Computed values

N on O's site in amorphous InGaZnO4 (cooled at 3 K/ps) (at an O site originally bonded to Ga at 1.85 Å, Zn at 2.03 Å, Zn at 2.07 Å, Zn at 2.09 Å) was studied in DD-PBE0 (remark: a learned potential made the glass; not checked against measurements, and a related check on crystals missed; one site in one model), where its energy change on filling the oxygen vacancy from ½N2 (charge 0 before and -1 after, Fermi level at the conduction band edge, negative if favourable) equals -0.82 eV and its energy change on filling the oxygen vacancy from ½N2 (charge +2 before and -1 after, Fermi level at the conduction band edge, negative if favourable) equals -1.21 eV.